{"formula": "3C-SiC (F-43m) with Te on 3.7% of the Si sites (1.8×10²¹ cm⁻³)", "case": "periodic array of neutral dopants, at the undoped r2SCAN lattice, site symmetry -43m, no spin-orbit coupling", "xc": "LAK on r2SCAN geometries", "remark": "not checked against measurements; another form is close in energy, and other methods may prefer it", "dopant scattering potential for electrons (rms matrix element times cell volume, between states 0.96 Å⁻¹ apart and 0.89 eV from the band edge) [eV Å³]": 5}
{"formula": "crystalline InGaZnO₄ (R3m) at a substitutional Be doping level of 1.4×10²¹/cm³ (Zn-site fraction 11.1%)", "case": "layered Ga/Zn ordering, periodically repeated neutral impurities, r2SCAN lattice of the pure host crystal, spin-orbit coupling not included", "xc": "HSE06 on r2SCAN geometries", "remark": "not checked against measurements", "dopant scattering potential for electrons (rms matrix element times cell volume, between states 0.73 Å⁻¹ apart and 1.51 eV from the band edge) [eV Å³]": 19}
{"formula": "Te-doped Si (Fd-3m, 3.9×10²⁰ cm⁻³, 0.781 at.% substitutional Te)", "case": "periodic dopants in the neutral charge state, lattice vectors of the r2SCAN-relaxed undoped host, spin-orbit effects omitted", "xc": "TASK on r2SCAN geometries", "remark": "not checked against measurements", "dopant scattering potential for electrons (rms matrix element times cell volume, between states 0.58 Å⁻¹ apart and 0.04 eV from the band edge) [eV Å³]": 55}
{"formula": "F-43m SiGe with [Pb_Ge] = 1.5×10²¹ cm⁻³ (6.25% of Ge sites)", "case": "ordered alloy, neutral dopants in a periodic supercell, undoped r2SCAN lattice parameters, without SOC", "xc": "TASK on r2SCAN geometries", "remark": "not checked against measurements", "dopant scattering potential for electrons (rms matrix element times cell volume, between states 1.13 Å⁻¹ apart and 0.07 eV from the band edge) [eV Å³]": 63}
{"formula": "P63mc 4H-SiC with 1.56% substitution of C by P (7.6×10²⁰ cm⁻³)", "case": "uncharged dopants in a regular array, each on a hexagonal site next to 4 silicon atoms, r2SCAN lattice as before doping, 3m symmetry at the dopant, SOC ignored", "xc": "TASK on r2SCAN geometries", "remark": "not checked against measurements; another form is close in energy, and other methods may prefer it", "dopant scattering potential for electrons (rms matrix element times cell volume, between states 1.18 Å⁻¹ apart and 0.00 eV from the band edge) [eV Å³]": 89}
{"formula": "crystalline InGaZnO₄ (R3m) at a substitutional W doping level of 1.4×10²¹/cm³ (Zn-site fraction 11.1%)", "case": "crystal with separate Ga and Zn layers, neutral dopants in a periodic supercell, undoped r2SCAN lattice parameters, Cs site symmetry, without SOC", "xc": "HSE06 on r2SCAN geometries", "remark": "not checked against measurements", "dopant scattering potential for electrons (rms matrix element times cell volume, between states 0.73 Å⁻¹ apart and 1.51 eV from the band edge) [eV Å³]": 20}
{"formula": "4H-SiC (P63mc) with a substitutional Sb concentration of 1.3×10²¹/cm³ (2.78% of Si lattice sites)", "case": "ordered neutral k-site dopants, 4 C neighbors, undoped-host lattice (r2SCAN), site sym. 3m, w/o SOC", "xc": "r2SCAN", "remark": "not checked against measurements; another form is close in energy, and other methods may prefer it", "dopant scattering potential for electrons (rms matrix element times cell volume, between states 0.79 Å⁻¹ apart and 0.40 eV from the band edge) [eV Å³]": 9}
{"formula": "Cl-substituted SnO₂ (P42/mnm, O-site dopant fraction x = 3.12%, N_Cl = 1.7×10²¹ cm⁻³)", "case": "non-SOC calculation, ordered array of charge-neutral dopants, local symmetry C2v, undoped lattice constants from r2SCAN", "xc": "r2SCAN", "remark": "not checked against measurements; another form is close in energy, and other methods may prefer it", "dopant scattering potential for electrons (rms matrix element times cell volume, between states 0.82 Å⁻¹ apart and 1.90 eV from the band edge) [eV Å³]": 28}
{"formula": "substitutional Ge_(1−x)As_x (Fd-3m, x = 3.12%, [As] = 1.4×10²¹ cm⁻³)", "case": "periodic charge-neutral doping, pristine r2SCAN lattice constants, SOC not included, using the L-valley conduction band edge", "xc": "r2SCAN", "remark": "not checked against measurements", "dopant scattering potential for electrons (rms matrix element times cell volume, between states 1.11 Å⁻¹ apart and 0.03 eV from the band edge) [eV Å³]": 60}
{"formula": "GaN (space group P63mc) with 1.39% Se occupancy of the N sites (6.1×10²⁰ Se atoms per cm³)", "case": "periodic dopants in the neutral charge state, lattice vectors of the r2SCAN-relaxed undoped host, spin-orbit effects omitted", "xc": "LAK on r2SCAN geometries", "remark": "not checked against measurements", "dopant scattering potential for electrons (rms matrix element times cell volume, between states 0.40 Å⁻¹ apart and 0.65 eV from the band edge) [eV Å³]": 85}
{"formula": "Sn-doped Ge (Fd-3m, 6.8×10²⁰ cm⁻³, 1.56 at.% substitutional Sn)", "case": "periodic charge-neutral doping, pristine r2SCAN lattice constants, SOC not included, using the L-valley conduction band edge", "xc": "TASK on r2SCAN geometries", "remark": "not checked against measurements", "dopant scattering potential for electrons (rms matrix element times cell volume, between states 0.96 Å⁻¹ apart and 0.02 eV from the band edge) [eV Å³]": 63}
{"formula": "P-doped Ge (Fd-3m, 6.8×10²⁰ cm⁻³, 1.56 at.% substitutional P)", "case": "periodic charge-neutral doping, pristine r2SCAN lattice constants, SOC not included, using the L-valley conduction band edge", "xc": "TASK on r2SCAN geometries", "remark": "not checked against measurements", "dopant scattering potential for electrons (rms matrix element times cell volume, between states 0.96 Å⁻¹ apart and 0.02 eV from the band edge) [eV Å³]": 100}
{"formula": "ZnO (P63mc) at a doping level of 2.6×10²¹ cm⁻³ (6.25% substitution of Zn by Si)", "case": "periodic dopants in the neutral charge state, lattice vectors of the r2SCAN-relaxed undoped host, spin-orbit effects omitted", "xc": "TASK on r2SCAN geometries", "remark": "not checked against measurements", "dopant scattering potential for electrons (rms matrix element times cell volume, between states 0.60 Å⁻¹ apart and 1.05 eV from the band edge) [eV Å³]": 70}
{"formula": "substitutional Ge_(1−x)C_x (Fd-3m, x = 3.12%, [C] = 1.4×10²¹ cm⁻³)", "case": "periodic charge-neutral doping, pristine r2SCAN lattice constants, SOC not included, using the L-valley conduction band edge", "xc": "HSE06 on r2SCAN geometries", "remark": "not checked against measurements", "dopant scattering potential for electrons (rms matrix element times cell volume, between states 1.11 Å⁻¹ apart and 0.03 eV from the band edge) [eV Å³]": 72}
{"formula": "antimony-doped Si₃Ge (P-4m2) containing 2.5×10²⁰ cm⁻³ of substitutional Sb_Ge (2.08% of that sublattice)", "case": "ordered alloy, neutral dopants in a periodic supercell, undoped r2SCAN lattice parameters, without SOC", "xc": "r2SCAN", "remark": "not checked against measurements", "dopant scattering potential for electrons (rms matrix element times cell volume, between states 0.38 Å⁻¹ apart and 0.18 eV from the band edge) [eV Å³]": 13}
{"formula": "In₂O₃:Sb (Ia-3, [Sb] = 9.5×10²⁰ cm⁻³, 3.12% of In sites)", "case": "r2SCAN cell dimensions of the dopant-free crystal, periodic neutral dopants on 6-coordinate sites with O ligands, local point group -3, spin-orbit effects excluded", "xc": "r2SCAN", "remark": "not checked against measurements; another form is close in energy, and other methods may prefer it", "dopant scattering potential for electrons (rms matrix element times cell volume, between states 0.62 Å⁻¹ apart and 1.21 eV from the band edge) [eV Å³]": 150}